Compound & Space group & Case & Method & Theoretical energy band gap [eV] \\
\hline
CoNiSi$_{2}$Ge$_{2}$ & P4mm, tetragonal & 1/1 superlattice & DFT (PBE) & 0.00 \\